Calculated properties

When the (010) LaCrOSe<sub>2</sub> surface (space group C2/m, #12) (slab thickness = 7.7 Å) is calculated with r²SCAN+rVV10 (remark: doubtful: the gap is so narrow that the bands may be crossed or inverted), the computed energy gap is 0.10 eV. When Sc2ZnAl3 (space group P63/mmc) is calculated with HSE, the computed energy gap is 0.00 eV. We ran HSE12 on the (110) surface of Fe-Co-Pt compound Fe<sub>2</sub>Co<sub>3</sub>Pt<sub>5</sub> (space group P4/mmm, #123) (slab thickness = 7.6 Å) and found that its computed energy gap is 0.00 eV. When the (11-20) surface of magnesium titanium carbide (MgTi<sub>2</sub>C) (space group P6<sub>3</sub>/mmc, #194) (slab thickness = 7.7 Å) is calculated with HSE, the computed energy gap is 0.00 eV. When the (010) surface of CsRbPb2Bi2 (space group Imm2) (10.5 Å film) is calculated with GGA-PBEsol (remark: doubtful: the gap is so narrow that the bands may be crossed or inverted), the computed energy gap is 0.07 eV. We ran GW (G₀W₀@r²SCAN) on Cd2Zn4STe2Se3 (space group Cm) and found that its computed energy gap is 1.96 eV. We ran HSE on the (10-10) surface of Pt-Ni compound PtNi<sub>3</sub> (space group R-3m, #166) (slab thickness = 5.3 Å) and found that its computed energy gap is 0.00 eV. We ran HSE on the (101) surface of Ag-Sn compound Ag<sub>4</sub>Sn (space group I4/m, #87) (slab thickness = 7.1 Å) and found that its computed energy gap is 0.00 eV. When bulk Ga (phase not stated) is measured, the band gap is 0 eV (a metal, no gap). When the (110) surface of Ga (gallium) (space group Cmcm, #63) (slab thickness = 10.5 Å) is calculated with LDA, the computed energy gap is 0.00 eV. When a two-dimensional structure of hafnium tin platinum sulfide (HfSnPtS<sub>6</sub>) (space group P312, #149) (2-layer slab) is calculated with HSE, the computed energy gap is 2.38 eV. When the (110) surface of TiPt2CuAl2 (space group P2/m) (11.3 Å film) is calculated with HSE, the computed energy gap is 0.00 eV. We ran HSE12 on BaSO<sub>4</sub> (barium sulfate) (space group Pnma, #62) and found that its computed energy gap is 8.60 eV.